Calculated properties

formula  symmetry  system  theory  remark  result
Cu2DySi2  No. 139  (100) facet, 3.9 Å film  PBEsol  doubtful  density of states within about 0.2 eV of the Fermi level 1.806 states/eV per atom
MgAuZn$_2$(100) surface  I4/mmm, #139  6.0 Å film  HSE06  -  work function 4.10 eV